According to transition-state theory on HSE06-D3(BJ)//r²SCAN+rVV10, bis(ethylcyclopentadienyl)ruthenium adsorbed on a full inhibitor layer of aniline (bound by aniline → aniline*; 3.3 per nm²), less one molecule per cell, on amorphous HfO₂ surface with 6.7 F atoms per nm² (A = 1.19 nm² per cell) (remark: not checked against measurements; one patch of a glass that a learned potential made; the slab has a lower form; with estimated vibrations) has an Arrhenius activation energy Ea,des for desorption of the intact molecule, T = 250 °C of 1.11 eV, a log10 of the molecular desorption rate constant in s⁻¹ at 150 °C of 4.9, a log10 of the molecular desorption rate constant in s⁻¹ at 250 °C of 7.5 and a log10 of the molecular desorption rate constant in s⁻¹ at 350 °C of 9.2.